Computed values

When Al5V4 [I4/mmm] is calculated with DFT-r2SCAN, the colour CIELAB (L*) is 79, the colour CIELAB (a*) is -2, the colour CIELAB (b*) is 0.00 and the colour CIELAB (C*) is 2.
When CuZn5 [Cm] is calculated with DFT-r2SCAN, the colour CIELAB (L*) is 87, the colour CIELAB (a*) is 0.00, the colour CIELAB (b*) is -5 and the colour CIELAB (C*) is 5.